{"formula": "hexagonal Ag3Al2Sr", "sg": "#191", "xc": "r2SCAN+rVV10", "ΔEf [eV atom⁻¹]": -0.22}
{"formula": "monoclinic AsN2SeY4", "sg": "#10", "xc": "r2SCAN+SOC", "ΔEf [eV atom⁻¹]": -1.84}
{"formula": "tetragonal Ti2VZr", "sg": "#123", "xc": "RPA@r2SCAN", "ΔEf [eV atom⁻¹]": 0.09}
{"formula": "orthorhombic GePb3", "sg": "#59", "xc": "HSE", "remark": "doubtful: it includes the strain energy of another functional's geometry", "ΔEf [eV atom⁻¹]": 0.26}
{"formula": "hexagonal Al3BRh6Y2", "sg": "#187", "xc": "GGA-PBEsol", "ΔEf [eV atom⁻¹]": -0.79}
{"formula": "orthorhombic HfNb4Ta3", "sg": "#65", "xc": "HSE", "remark": "doubtful: it includes the strain energy of another functional's geometry", "ΔEf [eV atom⁻¹]": 0.05}
{"formula": "monoclinic Cd6S2Se3Te", "sg": "#6", "xc": "PBEsol+D3", "remark": "doubtful: it includes the strain energy of another functional's geometry", "ΔEf [eV atom⁻¹]": -0.51}
{"formula": "Hf6NO", "sg": "R-3", "xc": "GGA-PBEsol", "ΔEf [eV atom⁻¹]": -1.22}